crystal, case, theory, local magnetic moment of the ejected fragment (atomic spheres) at 14.54 fs [μ_B], local magnetic moment of the ejected fragment (atomic spheres) at 29.54 fs [μ_B], local magnetic moment of the ejected fragment (atomic spheres) at 43.29 fs [μ_B], local magnetic moment of the ejected fragment (atomic spheres) at 60.76 fs [μ_B], local magnetic moment of the ejected fragment (atomic spheres) at 78.48 fs [μ_B], local magnetic moment of the ejected fragment (atomic spheres) at 99.48 fs [μ_B]
"m-HfO₂(1̄11) (bare, then O exchanged for 2 Br, 0.8/nm²)", "recoil ejection of HfBr from the surface, collective outward surface-normal recoil of 20.61 eV on HfBr with its co-shared ligands, 6 Hf-O and 1 Br-Hf substrate bonds, Hf 2.67 Å below the highest atom, 1.31 nm² cell, 0 K, one trajectory, ejecta = kicked atoms and ligands that came along, less those that separated", r²SCAN molecular dynamics, 0.00, 0.00, 0.00, 0.00, 0.00, 0.00